InGaZnO4 (amorphous, quench rate = 3 K/ps), O atom (neighbours Ga at 1.84 Å (which has 4 O), Zn at 1.99 Å (4 O), Zn at 2.05 Å (4 O), Zn at 2.10 Å (4 O)), defect-free, quenched sample 3
functional: DFT (r2SCAN)
remark: not checked against measurements; a learned potential made the glass
O 1s XPS binding energy shift (initial-state approximation) referenced to the mean of all O sites in the defect-free film: 0.35 eV